First-principles data

r²SCAN ΔSCF predicts that Ag_i in alpha-quartz SiO2 (space group P3221) (charge +1, atom: O with 2 Si at 1.65 Å and 1 Ag at 2.23 Å, 2.2 Å from the defect) (remark: such values missed their lab check) has an O 1s XPS chemical shift relative to the defect-free host of 1.31 eV, an O 1s BE shift due to initial-state effects, relative to the perfect lattice of 1.69 eV and a final-state contribution to the O 1s core-level shift relative to the perfect crystal of -0.38 eV.
DD-PBE0 predicts that the +2 charge state of the peroxide created when holes self-trap in amorphous 2:3:1 In-Ga-Zn oxide (within a few Å of a VBM O site, initial bond lengths: O–Zn 1.92 and 1.94 Å, O–In 2.02 Å) (remark: a learned potential made the glass; not checked against measurements, and a related check on crystals missed; a single hole may be bound too weakly; one site in one model) has an effective electron correlation energy (U) of -0.37 eV.